An O atom (bonded to 1 In, 1 Ga and 1 Zn; 3.91 Å from the defect) at an O vacancy holding one H (charge -1; as H on metal; the missing O was bonded to 2 In and 1 Ga; nearest metals In at 1.9 Å, In at 2.5 Å, Ga at 3.1 Å, Ga at 3.7 Å and Ga at 3.8 Å) in amorphous InGaZnO$_4$ (a-InGaZnO$_4$) was studied in HSE06 on r2SCAN geometries (remark: such values missed their lab check; a learned potential made the glass; it may ionize in a larger cell; metals trap two of the electrons, and in HSE06 such forms are almost never as stable as charge +1), where its ¹⁷O quadrupole coupling constant (C_Q) equals 4.47 MHz.